Crystal & Space group & Theory & Cell volume per atom [Å³ per atom] \\
\hline
ordered In0.25Ga0.75Sb0.5As0.5 & Pm & DFT-HSE06 & 27.2 \\
Al4CuNi2Co & Pmmm & DFT-PBEsol & 11.9 \\